Q: What does r2SCAN+rVV10 give for Sr-doped polar orthorhombic ZrO2 (Pca2₁) with Sr on 6.25% of cation sites and charge-compensating vacancies on 3.12% of O sites (epitaxial constraint: polar phase (001), biaxial strain +2%, orientation of lowest energy for this phase, 1 SQS, Zr30Sr2O62) (remark: not checked against measurements)?
A: The shortest pseudocubic lattice parameter is 5.018 Å, the intermediate axis length of the pseudocubic unit cell is 5.168 Å and the long-axis lattice parameter of the pseudocubic cell is 5.399 Å.

Q: What does r2SCAN+rVV10 give for ZrO2 + 6.25 at.% La (cation basis), orthorhombic Pbca, antipolar, with 1.56% of O sites empty to balance the dopant charge (epitaxial constraint: polar phase (111), biaxial strain -2%, orientation of lowest energy for this phase, 1 SQS, Zr30La2O63) (remark: not checked against measurements)?
A: The shortest pseudocubic lattice parameter is 5.025 Å, the intermediate axis length of the pseudocubic unit cell is 5.086 Å and the long-axis lattice parameter of the pseudocubic cell is 5.253 Å.

Task: estimate the PBEsol result for antipolar orthorhombic (Pbca) Hf0.75Zr0.25O2 with Al on 6.25% of the cation sites and compensating vacancies on 1.56% of the O sites (stress-free, one quasi-random Hf23Zr7Al2O63 cell) (remark: not checked against measurements).
Answer: shortest pseudocubic lattice parameter 4.984 Å, intermediate axis length of the pseudocubic unit cell 5.044 Å and long-axis lattice parameter of the pseudocubic cell 5.198 Å

Q: What does LDA give for antipolar o-HfO2 (Pbca) with 6.25% of cation sites occupied by Mg and 6.25% by W (fully relaxed, single Hf28Mg2W2O64 SQS) (remark: not checked against measurements)?
A: The shortest pseudocubic lattice parameter is 4.930 Å, the intermediate axis length of the pseudocubic unit cell is 4.990 Å and the long-axis lattice parameter of the pseudocubic cell is 5.158 Å.

Q: What does LDA give for Hf0.5Zr0.5O2 + 3.12 at.% Sr (cation basis), orthorhombic Pbca, antipolar, with 1.56% of O sites empty to balance the dopant charge (epitaxial constraint: polar phase (001), biaxial strain -3%, orientation of lowest energy for this phase, 1 SQS, Zr16Hf15SrO63) (remark: not checked against measurements)?
A: The shortest pseudocubic lattice parameter is 4.853 Å, the intermediate axis length of the pseudocubic unit cell is 5.051 Å and the long-axis lattice parameter of the pseudocubic cell is 5.255 Å.

Task: estimate the LDA result for polar orthorhombic (Pca21) ZrO2 with Sn on 6.25% of the cation sites (clamped to the polar phase's (001) plane at 0% biaxial strain, in its own lowest orientation, one quasi-random Zr30Sn2O64 cell) (remark: not checked against measurements).
Answer: shortest pseudocubic lattice parameter 5.014 Å, intermediate axis length of the pseudocubic unit cell 5.032 Å and long-axis lattice parameter of the pseudocubic cell 5.217 Å

Task: estimate the LDA result for La+V co-substituted HfO2 with the tetragonal P42/nmc structure (cation-site fractions: 9.38% La, 9.38% V) (fully relaxed, single Hf26La3V3O64 SQS) (remark: not checked against measurements; the tetragonal cell is distorted, and is tetragonal only on average).
Answer: shortest pseudocubic lattice parameter 5.057 Å, intermediate axis length of the pseudocubic unit cell 5.092 Å and long-axis lattice parameter of the pseudocubic cell 5.128 Å

Task: estimate the r2SCAN+rVV10 result for antipolar o-Hf0.5Zr0.5O2 (Pbca) with 3.12% of cation sites occupied by Ca and 6.25% by Ta (fully relaxed, single Zr15Hf14Ta2CaO64 SQS) (remark: not checked against measurements).
Answer: shortest pseudocubic lattice parameter 5.010 Å, intermediate axis length of the pseudocubic unit cell 5.067 Å and long-axis lattice parameter of the pseudocubic cell 5.238 Å